Simulation summary

According to DFT (LDA), monoclinic Ag6 Hg1 In1 Mg4 (P2/m, monoclinic) (1 + 1 superlattice) has a density of electronic states g(E) within roughly 0.4 eV on either side of the Fermi level of 0.246 states/eV per atom.
According to LAK, orthorhombic ordered YSn0.5Ge0.5 (Amm2, orthorhombic) (1 + 1 superlattice) has a density of electronic states g(E) within roughly 0.4 eV on either side of the Fermi level of 0.463 states/eV per atom.
At the DFT-PBEsol level, monoclinic Fe1 Ru1 Ta6 (C2/m, monoclinic) (2 + 2 superlattice) shows a bulk elastic modulus of 234 GPa.
According to hybrid DFT (HSE06), orthorhombic Ag4 Ba2 Ge1 Si1 Zn2 (Pmm2, orthorhombic) (1 + 1 superlattice) has a formation energy per atom of -0.19 eV per atom.